First-principles data

When BaPd2Se4 (P21/m) is calculated with r2SCAN meta-GGA, the CH3 adsorption energy (r2SCAN) is 1.25 eV.
When the (111) surface of CoPt3 (Pm-3m) is calculated with r2SCAN meta-GGA, the CH3 adsorption energy (r2SCAN) is 0.49 eV.
We ran r2SCAN meta-GGA on the (010) surface of Cu8AlSi2 (Immm) (slab: large) and found that its CH3 adsorption energy (r2SCAN) is 0.34 eV.
When a (001) slab of La4Mg3Rh2 (P2/m) (slab: large) is calculated with r2SCAN meta-GGA, the CH3 adsorption energy (r2SCAN) is 0.17 eV.